1. gas-phase dissociation SnCl2(NEt2)⁺ (in loosely held pieces) → SnCl(NEt2)⁺ + Cl: ωB97M-V//ωB97X-D3(BJ) (remark: not checked against measurements) dissociation energy at 0 K 3.89 eV
2. unimolecular decomposition of the isolated Mo(CO)₄(OH₂) cation to Mo(CO)₄ + H₂O⁺: ωB97M-V//ωB97X-D3(BJ) (remark: not checked against measurements; far from the other functionals) dissociation energy at 0 K 6.26 eV
3. gas-phase dissociation GeMe3(OiPr)⁺ → GeMe3⁺ + OiPr: ωB97M-V//ωB97X-D3(BJ) (remark: not checked against measurements) dissociation energy at 0 K 1.62 eV
4. gas-phase release of a singly charged hydrogen cation from SiHFBr⁺ to form SiFBr: ωB97M-V//ωB97X-D3(BJ) (remark: not checked against measurements) dissociation energy at 0 K 7.36 eV
5. the gas-phase dissociation RuCpH⁺ → RuH + Cp⁺: ωB97M-V//ωB97X-D3(BJ) (remark: not checked against measurements; unsure, as CCSD(T) disagrees) dissociation energy at 0 K 4.96 eV
6. gas-phase dissociation Ru(NMe2)⁻ → Ru + NMe2⁻: ωB97M-V//ωB97X-D3(BJ) (remark: not checked against measurements; spin-contaminated; an atom's spin-orbit lowering may be too small) dissociation energy at 0 K 2.54 eV
7. unimolecular decomposition of the isolated CoCl(CO) cation to CoCl + CO⁺: ωB97M-V//ωB97X-D3(BJ) (remark: not checked against measurements) dissociation energy at 0 K 7.02 eV
8. the gas-phase dissociation AlH(OMe)2⁺ → Al(OMe)2 + H⁺: ωB97M-V//ωB97X-D3(BJ) (remark: not checked against measurements) dissociation energy at 0 K 7.48 eV
9. dissociation of rearranged MoSCl₄⁺ into MoSCl₃ and Cl⁺ in the gas phase: ωB97M-V//ωB97X-D3(BJ) (remark: not checked against measurements; unsure, as CCSD(T) disagrees) dissociation energy at 0 K 6.06 eV
10. the gas-phase dissociation AlMe(OiPr)⁺ → Al(OiPr) + CH3⁺: ωB97M-V//ωB97X-D3(BJ) (remark: not checked against measurements) dissociation energy at 0 K 4.85 eV
11. gas-phase dissociation SrCp⁺ → Sr + Cp⁺: ωB97M-V//ωB97X-D3(BJ) (remark: not checked against measurements) dissociation energy at 0 K 6.40 eV
12. the gas-phase dissociation AlEtCl2⁺ → AlEtCl⁺ + Cl: ωB97M-V//ωB97X-D3(BJ) (remark: not checked against measurements) dissociation energy at 0 K 2.37 eV
13. the gas-phase dissociation ZrCl3(OCH2CF3)⁺ (rearranged) → ZrCl2(OCH2CF3) + Cl⁺: ωB97M-V//ωB97X-D3(BJ) (remark: not checked against measurements) dissociation energy at 0 K 7.35 eV
14. the gas-phase dissociation (CH2SiCl2)2⁻ → C2H4Cl3Si2⁻ (SMILES Cl[Si]1C[Si](Cl)(Cl)C1) + Cl, parent molecule: 1,1,3,3-tetrachloro-1,3-disilacyclobutane: ωB97M-V//ωB97X-D3(BJ) (remark: not checked against measurements) dissociation energy at 0 K 2.91 eV
15. the gas-phase dissociation HfCl3(NEtMe)⁻ → HfCl2(NEtMe)⁻ + Cl: ωB97M-V//ωB97X-D3(BJ) (remark: not checked against measurements) dissociation energy at 0 K 5.11 eV
16. the gas-phase dissociation BCl(OH2)⁻ → BCl⁻ + H2O: ωB97M-V//ωB97X-D3(BJ) (remark: not checked against measurements; the ion is at best metastable) dissociation energy at 0 K 0.53 eV
17. gas-phase dissociation Zn(EtCp)⁺ → Zn + EtCp⁺: ωB97M-V//ωB97X-D3(BJ) (remark: not checked against measurements; a ground state's spin is unsure) dissociation energy at 0 K 1.19 eV
18. gas-phase dissociation Mo(EtCp)(CO)⁺ → Mo(EtCp) + CO⁺: ωB97M-V//ωB97X-D3(BJ) (remark: not checked against measurements) dissociation energy at 0 K 10.21 eV
19. gas-phase dissociation HfPhCl3⁺ → HfCl3 + Ph⁺: ωB97M-V//ωB97X-D3(BJ) (remark: not checked against measurements) dissociation energy at 0 K 2.94 eV
20. gas-phase dissociation AlF3(NCMe)⁻ → AlF3⁻ + MeCN, NCMe: acetonitrile: ωB97M-V//ωB97X-D3(BJ) (remark: not checked against measurements) dissociation energy at 0 K 1.43 eV
21. unimolecular decomposition Mo(CO)₄(OH₂)⁻ → CO + Mo(CO)₃(OH₂)⁻ in vacuum: ωB97M-V//ωB97X-D3(BJ) (remark: not checked against measurements) dissociation energy at 0 K 1.70 eV
22. gas-phase dissociation WOCl4(AsH3)⁺ (in loosely held pieces) → WCl4(AsH3)⁺ + O: ωB97M-V//ωB97X-D3(BJ) (remark: not checked against measurements; DFT may falsely share the charge between the ion's pieces) dissociation energy at 0 K 4.18 eV
23. the gas-phase dissociation AuF3⁻ → AuF2 + F⁻: ωB97M-V//ωB97X-D3(BJ) (remark: not checked against measurements) dissociation energy at 0 K 2.89 eV
24. anion dissociation (RuFCl₃⁻ → RuFCl₂⁻ + Cl, gas phase): ωB97M-V//ωB97X-D3(BJ) (remark: not checked against measurements) dissociation energy at 0 K 3.10 eV